## rhombohedral Sr3GaRhO6(11-20) (R-3c, No. 167), top layer 2 Sr, then 2 O
r²SCAN results
energy of occupied surface states above the valence band maximum: 0.15 eV
offset of the empty surface band minimum below the bulk CBM: 0.90 eV
mean in-plane tensile surface stress: 1.6 N/m

## orthorhombic MgNb2O4(011) (Pbcm, No. 57), top layer half a layer of Nb, then 2 O
r²SCAN results
energy of occupied surface states above the valence band maximum: 0.33 eV
offset of the empty surface band minimum below the bulk CBM: 0.71 eV
mean in-plane tensile surface stress: 1.8 N/m